Calculated properties

| Compound | Space group | Functional | Elastic modulus C44 [GPa] | Poisson's ratio from the Hill-averaged bulk and shear moduli | Isotropic aggregate VP [km s⁻¹] | Transverse acoustic velocity vT in polycrystalline form [km s⁻¹] | θD from elastic constants [K] |
|---|---|---|---|---|---|---|---|
| rhombohedral HfSiC₂ | R3m, No. 160 | PET-OMat-S (machine-learned potential) | 21.57 | 0.347 | 5.683 | 2.748 | 387.5 |